Simulation summary

1. NbIBr3 (P-1, no. 2): r²SCAN+rVV10 density 4.96 g cm⁻³, formation energy ΔE_cp relative to the most competing phases 27 meV/atom, cohesive energy of the solid 3.45 eV atom⁻¹
2. CoNa2Cl4 (Pnma, no. 62): r²SCAN+U current spin polarization along the optimal direction 0.0 %, largest altermagnetic band splitting 0.00 eV, average altermagnetic spin splitting 0.000 eV, energy by which the lowest altermagnetic ordering is favored over its best non-AM competitor -0.4 meV per magnetic atom